Computed values

According to DFT-HSE06, Al on Ga's site next to Be on Ga's site in β-Ga2O3 [C2/m] (charge 0, spin 1/2, on the Ga site with 4 O at a mean 1.84 Å and the Ga site with 6 O at a mean 2.00 Å, about C1 symmetry, nucleus: Be with 3 O at 1.60 to 1.65 Å, part of the defect, 2.01 Å from the atom with the most spin) has a ⁹Be isotropic hyperfine interaction constant a of 1.96 MHz, a ⁹Be anisotropic hyperfine parameter b (A∥ = a + 2b) of -0.98 MHz, a quadrupole interaction constant eQV_zz/h for ⁹Be of 1.39 MHz, an electric field gradient asymmetry parameter of 0.08, an atomic spin population (Voronoi partitioning) of -0.006 electrons and a s-orbital spin population in the atom's PAW sphere of -0.001 electrons.
According to PBEsol ΔSCF on r²SCAN+rVV10 geometries, a surface O atom (bonded to 3 Ti, and to C of the adsorbate; 0.1 Å above the adsorbate-free surface's top heavy atom) beside intact adsorbed CF2 on TiN(111) with a complete O monolayer at the would-be N positions and 1/3 ML of H bound to O (coverage 1.08 × 10¹⁴ cm⁻²) (remark: its lab check passed, but had no case like this; an idealized termination; at best metastable, as a reacted form is lower) has a BE(O 1s) relative to the Fermi edge with single-line experimental calibration of 532.51 eV.
According to HSE06+D3(BJ), S_O near the interface of monolayer WS2 capped with amorphous HfO2 (z = 3.0 Å into a-HfO2 (z = 0 at interface 1), bonding neighbors: 3 Hf) (remark: one site in one model; a metastable level; includes a wider rearrangement of the stack; not converged with the cell's size; this method missed its lab check) has a vertical +3 → +2 transition level above the valence band maximum of monolayer WS2 of 1.24 eV, a structural relaxation energy after vertical charging, q = +3 to q = +2 of 1.12 eV and a mass-weighted atomic displacement on charge capture or emission, ΔQ (+3/+2) of 4.0 amu^½ Å.
According to DFT-r2SCAN, an O atom (bonded to 1 In and 3 Zn; 3.89 Å from the defect) at interstitial H (charge +1; as a hydroxyl; nearest metals Zn at 2.5 Å, Zn at 2.5 Å, Zn at 2.5 Å, Zn at 2.6 Å and Zn at 2.8 Å) in amorphous mixed oxide of indium, gallium and zinc in the atomic proportions 5:1:6 (remark: such values missed their lab check; a learned potential made the glass; includes a lasting rearrangement of the glass) has a ¹⁷O quadrupole coupling constant (C_Q) of -2.56 MHz and a quadrupolar asymmetry parameter η_Q of 0.84.
At the optB88-vdW on rev-vdW-DF2 geometries level, an ordered monolayer of the aminosilane C10H16F9NSi (O-H* + R-SiMe2(NMe2) → O-SiMe2R* + HNMe2, R = 1H,1H,2H,2H-perfluorohexyl) on α-quartz SiO2(0001) with 9.7 geminal silanols per nm² (remark: this kind of calculation missed its lab check) shows a surface density that minimises the energy per adsorbed molecule (1.95, 2.44 and 3.25 compared) of 1.95 molecules/nm².
According to ωB97M-V//ωB97X-D3(BJ), the gas-phase protolysis InF3 + PH3 → In(PH2)F2 + HF has an Eckart κ(T) for the highest transition state at T = 100 °C of 2, an Eckart κ(T) for the highest transition state at T = 200 °C of 1.6, an Eckart κ(T) for the highest transition state at T = 300 °C of 1.4 and an Eckart κ(T) for the highest transition state at T = 400 °C of 1.3.
At the ωB97M-V//r²SCAN+rVV10 level, the etch step NF3(g) → F (on 1 Zn) + NF2 (on 1 S) (NF3 breaking its N-F bond) on bare cubic zinc-blende ZnS(110) (1.22 nm² surface cell) (remark: not checked against measurements) shows a barrier height measured from the adsorbed state of 0.96 eV, a ΔE_TS (relative to the separated reactants) of 0.69 eV, an activation barrier in the reverse direction of 0.92 eV and a largest cumulative energy rise between any state and a later one on the reaction pathway of 0.96 eV.
At the r²SCAN+rVV10 level, a free-standing (-111) film of 6 cation layers cut from monoclinic (P21/c) ZrO2 (2×1 cell, bare, doped with 2 Y for Zr and 1 O vacancy per 89 Å² cell, dopants in the outermost cation layer) (remark: this method missed its lab check) shows an energy of segregation from the film centre (negative if exothermic) of -1.127 eV per Y.
According to RPBE//rev-vdW-DF2, CH3COH/Pt(111) (remark: the same calculation in rev-vdW-DF2 missed its lab check) has a formation energy E_f with respect to gaseous CH4, H2O and H2 of 2.21 eV.
At the ωB97M-V//ωB97X-D3(BJ) level, the gas-phase ligand-exchange reaction GaH(C2H5)2 + SiH4 → GaH2(C2H5) + SiH3CH2CH3 (remark: not checked against measurements) shows a molar reaction enthalpy Δ_rH at T = 298 K of -12.7 kJ/mol, a reaction free energy ΔG at 100 °C and 1 bar of -22.3 kJ/mol, a reaction free energy ΔG at 200 °C and 1 bar of -25.6 kJ/mol, a reaction free energy ΔG at 300 °C and 1 bar of -29.0 kJ/mol and a reaction free energy ΔG at 400 °C and 1 bar of -32.6 kJ/mol.
At the r²SCAN+rVV10 level, the point defect W_Ga in tetragonal GaAlSb2 [P-4m2] (alloy with an ordered atomic arrangement) (remark: the spin is unsure) shows an unpaired-electron count n_unp at a net charge of +1 of 2 and a local magnetic moment on the W atom in charge state +1, within its PAW sphere of 1.73 μB.
According to transition-state theory with Eckart tunneling on r²SCAN-D4//ωB97X-D3(BJ), the gas-phase reaction Hf(CH3)2Cp2 + HOSiH2OSiH2OH → Hf(OSiH2OSiH2OH)(CH3)2Cp + CpH (path: direct proton transfer from the second OH; second reactant: a molecular model of a pair of neighbouring silanols; surface modeled: silica) (remark: not checked against measurements; part of the path wasn't followed, so the barrier may be higher) has a log10 of the high-pressure-limit rate constant (cm³ molecule⁻¹ s⁻¹) at 100 °C of -21.5, a log10 of the high-pressure-limit rate constant (cm³ molecule⁻¹ s⁻¹) at 200 °C of -20.7, a log10 of the high-pressure-limit rate constant (cm³ molecule⁻¹ s⁻¹) at 300 °C of -20.2 and a log10 of the high-pressure-limit rate constant (cm³ molecule⁻¹ s⁻¹) at 400 °C of -19.8.